formula  symmetry  system  theory  calculated band gap [eV]
beta-NbPt₃  -  at 5 GPa  HSE06  0.00
BaCu2O2  I41/amd  -  HSE06  2.69